vdW-DF3-opt1 run on ordered InP0.5Sb0.5 (space group P3m1), germanium-for-phosphorus substitution, 1 of 9 replaced (remark: doubtful: it includes the strain energy of another functional's geometry) finished: ΔE_sub = 0.51 eV
r2SCAN+SOC run on MgLaAgIn (space group F-43m), Sn substituting for In, 1 in 8 (remark: doubtful: it includes the strain energy of another functional's geometry) finished: ΔE_sub = -0.19 eV
PET-OMat-S (machine-learned potential) run on Sc2CrH6 (space group Fm-3m), molybdenum-for-chromium substitution, 1 of 4 replaced finished: ΔE_sub = 0.55 eV
DFT-HSE06 run on NbAu2 (space group I4/mmm), zirconium-for-niobium substitution, 1 of 9 replaced finished: ΔE_sub = -1.13 eV
r2SCAN+SOC run on ordered Ta0.5Nb0.5W (space group F-43m), titanium-for-niobium substitution, 1 of 8 replaced finished: ΔE_sub = 0.14 eV
PET-OMat-S (machine-learned potential) run on TiCo (space group Pm-3m), Pd substituting for Co, 1 in 16 finished: ΔE_sub = 0.17 eV
r2SCAN+rVV10 run on YPt2B (space group P3212), Co substituting for Pt, 1 in 18 finished: ΔE_sub = 1.82 eV
PET-OMat-S (machine-learned potential) run on Pt2CuAl (space group P4/mmm), Ge substituting for Cu, 1 in 8 finished: ΔE_sub = 0.30 eV
PBEsol+D3(BJ) run on SC16 GaAs, bismuth-for-gallium substitution, 1 of 16 replaced (remark: doubtful: it includes the strain energy of another functional's geometry) finished: ΔE_sub = 1.11 eV
DFT (LDA) run on Y2PtSi3 (space group P6/mmm), zirconium-for-yttrium substitution (next to 12 Si), 1 of 8 replaced (remark: doubtful: it includes the strain energy of another functional's geometry) finished: ΔE_sub = 0.80 eV
DFT-r2SCAN run on NaBeSb (space group P63/mmc), silicon-for-antimony substitution, 1 of 8 replaced (remark: doubtful) finished: ΔE_sub = 1.76 eV
mBEEF run on La3Rh2 (space group R-3), Hf substituting for La (4-fold site), 1 in 18 (remark: doubtful: it includes the strain energy of another functional's geometry) finished: ΔE_sub = 0.55 eV
HSE06+D3(BJ) run on HfSSe (space group P-1), phosphorus-for-sulfur substitution, 1 of 12 replaced (remark: doubtful: it includes the strain energy of another functional's geometry) finished: ΔE_sub = 3.14 eV
SevenNet-0 (machine-learned potential) run on Na3ScF6 (space group P21/c), H substituting for F (site 1 of 3), 1 in 24 finished: ΔE_sub = 5.09 eV
DFT-HSE06 run on SrAg2Al2 (space group Cmme), cadmium-for-aluminum substitution (4-fold site), 1 of 12 replaced finished: ΔE_sub = 0.04 eV
PET-MAD-S 1.6 (machine-learned potential) run on InGa5N5Sb (space group P3m1), phosphorus-for-nitrogen substitution (site 3 of 5), 1 of 15 replaced finished: ΔE_sub = 0.81 eV